First-principles data

We ran DFT (r2SCAN) on the recoil ejection of H2O from the surface of SiO2 α-quartz (0001) with 9.7 Q2 silanols per nm², subsequently modified by adding 1.4 HF per nm² (kick along the outward normal to the group H2O as a whole, which has no covalent bonds to the surface and whose H is outermost, 1.44 nm² cell at 0 K) (remark: on a coarse k-mesh that may miss the band edges) and found that its computed bandgap (Eg) of the slab model before recoil momentum is imparted is 6.41 eV.